## AlN, Pt_{i}, at the energy minimum of the migration path
r²SCAN results
remark: not checked against measurements
lowest principal value of the force dipole tensor at defect charge q = 0 (positive when it dilates the crystal): 20.1 eV
P2 (q = 0), elastic dipole tensor eigenvalue with P1 ≤ P2 ≤ P3 (positive for expansion): 20.5 eV
elastic dipole tensor, max. principal value (q = 0, > 0 for expansion): 35.6 eV

## Mo(CO)6/Mo(110), clean surface, adsorbed as the whole molecule, 0.89 per square nanometre
r²SCAN+rVV10 results
remark: this method missed its lab check; partly dissociated, with a bond stretched by over 18%
energy of adsorption, negative when adsorption is favorable: -5.35 eV

## 4H-CSi, N_{i}-O_{i} complex, 4H polytype, charge 0, spin 1/2, about Cs symmetry, nucleus: C with 1 N at 1.35 Å, 1 O at 1.36 Å and 2 Si at 1.89 Å, 1.35 Å from the atom with the most spin
r²SCAN on HSE06 geometries results
remark: this charge is never the stable one
N↑ − N↓ in the atom's Voronoi cell: 0.154 electrons

## amorphous In2O3, O atom (bonded to 4 In; 2.84 Å from the defect) at interstitial H (charge -1; as a hydroxyl; nearest metals In at 2.6 Å, In at 2.7 Å, In at 2.8 Å, In at 2.8 Å and In at 3.1 Å)
HSE06 on r²SCAN geometries results
remark: such values missed their lab check; a learned potential made the glass; it may ionize in a larger cell; metals trap two of the electrons, and in HSE06 such forms are almost never as stable as charge +1; includes a lasting rearrangement of the glass; the sign means little, as η is near 1
¹⁷O C_Q: -2.18 MHz

## InGaZnO4 in a low-density amorphous state at 5.24 g/cm³, O atom (bonded to 1 Ga and 2 Zn; 2.95 Å from the defect) at an O vacancy (charge +2; the missing O was bonded to 1 In, 1 Ga and 1 Zn; nearest metals Zn at 2.2 Å, Ga at 3.0 Å, Zn at 3.4 Å, In at 3.4 Å and Zn at 3.4 Å)
HSE06 on r²SCAN geometries results
remark: such values missed their lab check; a learned potential made the glass; the structure isn't a minimum in HSE06; includes a lasting rearrangement of the glass
¹⁷O C_Q: 5.50 MHz

## CH2OH dissociation into CHOH and H on CoAl(110)
non-spin-polarized r²SCAN+rVV10//rev-vdW-DF2 results
remark: the same calculation in rev-vdW-DF2 missed its lab check; these minima needn't be the lowest
forward reaction barrier relative to the local minimum directly before the TS: 0.197 eV
reverse barrier height measured from the first local minimum past the saddle point: 0.476 eV

## BuSH adsorbed on amorphous Si2N2O with 1.7 NH2, 3.4 OH and 3.4 NH per nm², adsorbed as the whole molecule, 0.85 per square nanometre
r²SCAN+rVV10 results
remark: one small patch, and a learned potential made the glass; the surface is metastable, as it has a lower form
min. d(H···N), H-bond with the adsorbed molecule's S-H as the donor: 2.12 angstrom
largest change in sulfur-hydrogen bond length on adsorption: 0.015 angstrom

## methyl-terminated amorphous SiO2 with residual OH (2.8 Si-CH3 and 1.4 OH per nm²), a model of SiOCH, reaction O-[C3H9Si]* + Si2Cl6 → O-Si(SiCl3)Cl2* + [C3H9Si]Cl at a full inhibitor layer of (dimethylamino)trimethylsilane (bound by SiMe3(NMe2) + H* → SiC3H9* + C2H7N; 0.7 per nm²), 10 Pa gas pressure, 1.45 nm² cell
transition-state theory on r²SCAN+rVV10 results
remark: not checked against measurements; an unconfirmed saddle; one patch of a glass that a learned potential made; the slab may have a lower form; with estimated vibrations
log10 A (s⁻¹), reaction from the adsorbed state, 400 °C: 11.6
log k (base 10, k in s⁻¹) for the surface reaction from the adsorbed state at 400 °C: -6.3

## first transition state in the aqueous cleavage of the Si-H bond of Si(OSiH3)3-H (a cluster model of silicon's native oxide) by HF with HCl, 3 further explicit waters, etchant at 1 mol/L, its parts already together, associative path; at this point: Si-F forms and 3 H transfers
ωB97M-V/SMD//B3LYP-D4 results
Si–H(leaving group) Wiberg bond index: 0.84
net atomic charge of the silicon centre from intrinsic atomic orbitals: 1.65 e
IAO partial charge of the leaving hydrogen atom: -0.20 e
Si-F Wiberg bond order (forming bond): 0.20

## wurtzite ZnO (P63mc), vacancy of Zn, charge -1, spin 1/2, about Cs symmetry, nucleus: O with 3 Zn at 2.00 to 2.01 Å, with the most spin
DD-PBE0 on HSE06 geometries results
a_iso(¹⁷O): -52.6 MHz
oxygen-17 anisotropic hyperfine constant b, defined by A∥ = a + 2b: -123 MHz
¹⁷O NQCC: -12.7 MHz
N↑ − N↓ in the atom's Voronoi cell: 0.833 electrons

## heavily arsenic-doped 3C-SiC (F-43m) with 1.56% carbon-site substitution (7.6×10²⁰ cm⁻³), periodic neutral impurities, r2SCAN lattice of the undoped host, spin-orbit coupling neglected
TASK on r²SCAN geometries results
remark: the same calculation in HSE06 missed its lab check
computed carrier-induced bandgap shift at matched electron density (undoped host, uniform neutralising background): -0.023 eV
electron effective mass from the plasma frequency (undoped host in jellium, same n): 0.321 m₀
bare free-carrier plasmon energy of the impurity-free host with the same number of added electrons in jellium: 1.80 eV

## V_O near the Al2O3/Ge(001) interface, 0.4 Å into the amorphous Al2O3 from interface 1, the upper (001) face of Ge against Al2O3, total charge 0, reaction: among the atoms of the O vacancy + H2, a step that breaks Ge-H, Ge-H and Al-O and forms Ge-H, Ge-H, Ge-O, O-Al, Al-O and Al-H
r²SCAN+rVV10 + transition-state theory with a kT/h prefactor results
remark: one path at one site in one model; a more direct path may be much lower; not checked against measurements
log10 kf (kf in s⁻¹, ZPE-corrected) at 125 °C: -0.5
log10 kf (kf in s⁻¹, ZPE-corrected) at 400 °C: 5.2
log10(k_reverse [s⁻¹]) at 125 °C, incl. ZPE: 4.6
log10(k_reverse [s⁻¹]) at 400 °C, incl. ZPE: 8.2

## bare Ru(0001), O atom (in CO; bonded to C) of reacted RuCpEt(CO)2 (split into C8H10ORu (on Ru) and CO (on Ru)), coverage 0.99 per nm²
RPBE ΔSCF on r²SCAN+rVV10 geometries results
remark: its lab check passed, but had no case like this; other products may be lower
O 1s binding energy (referenced to the Fermi level, calibrated to one measured line): 530.23 eV

## wurtzite InN (P63mc), interstitial H, with the pure elements as reservoirs
r²SCAN with HSE06 band edges results
remark: an unsure finite-size correction; not checked against measurements
formation energy ΔEf with the Fermi level at the center of the bandgap: -0.53 eV
most stable charge state with the Fermi level at midgap: 1 e

## the reactant complex of the gas-phase abstraction WF6 + SiH3 → WF5 + SiH3F, doublet
PW6B95-D3(BJ)//ωB97X-D3(BJ) results
remark: not checked against measurements; strong spin-orbit coupling is left out
H_rel (298 K, separated reactants as zero): -2.6 kJ mol⁻¹

## reaction of H3PO4 with Si(CH2SiH3)(OH)2–NHSiH3 (model compound for SiCN) that cleaves the Si–N linkage in aqueous solution, plus 3 explicit H2O, etchant conc. 1 M, proceeding associatively
ωB97M-V/SMD//B3LYP-D4 results
remark: this method missed its lab check; the change with temperature is unreliable; ωB97M-V's Si-N barriers are far below those from measured etch rates
overall free-energy barrier ΔG‡ (80 °C, largest climb from the reactants or any earlier minimum): 51.8 kJ mol⁻¹
log10(k_Eyring/s⁻¹) per bond at 80 °C with 1 mol/L etchant: 5.2
overall free-energy barrier ΔG‡ (160 °C, largest climb from the reactants or any earlier minimum): 70.0 kJ mol⁻¹
log10(k_Eyring/s⁻¹) per bond at 160 °C with 1 mol/L etchant: 4.5